formula	space group	case	method	result
Zr$_{8}$CN$_{7}$	C2/m	+3.6% uniaxial strain along [100]	DFT-PBE	density of electronic states g(E) within roughly 0.4 eV on either side of the Fermi level 0.312 states/eV per atom; total energy per atom referenced to zero strain 16.28 meV/atom; axial stress under uniaxial loading (tensile positive) 11.99 GPa
TlGaTi$_{2}$S$_{6}$	Pmm2	-	DFT-PBEsol	heat of formation -0.78 eV/atom
Ca$_{2}$LaMn$_{4}$O$_{8}$	Amm2	-	PBE+U	net magnetic moment μ 0.59 Bohr magnetons per atom
KNbO$_{2}$S	P4mm	+4.5% biaxial strain in the (001) plane, other dimensions held	DFT-PBE	total energy per atom referenced to zero strain 49.71 meV/atom; ⟨σ$_{∥}$⟩ (tension positive) 8.815 GPa